SevenNet-0+D3(BJ) (machine-learned potential) gives O2SrTl2 (R-3m, no. 166) a cell volume per atom of 21 A^3/atom. PBEsol predicts that the Cd2OSe (110) surface (Cmc21, no. 36) (3.6 Å slab) has a surface energy of 0.3 J/m². PET-MAD-S 1.6 (machine-learned potential) gives neutral V_Cu in Ca3Cu2Sb4Zn2 (P-3m1, no. 164) (44-atom host supercell, chemical potentials taken from the elemental phases) an E_f of 0.2 eV. HSE12s predicts that the C3MoTi3 (001) surface (Cmcm, no. 63) (10.7 Å slab) has a work function Φ of 4.2 eV.